{"compound": "ordered BeS0.5Se0.5", "space_group": "P-4m2", "system": "under 1.5 GPa pressure", "method": "SOGGA", "remark": "without LO-TO splitting", "highest Γ-point phonon frequency [cm⁻¹]": 647}
{"compound": "ordered In0.8Ga0.2As0.2Sb0.8", "space_group": "Imm2", "system": "(001)-plane biaxial strain: -1.2%", "method": "r2SCAN", "longest Sb bond length in the first coordination shell [angstrom]": 2.810, "lattice strain perpendicular to the (001) planes [%]": 1.223}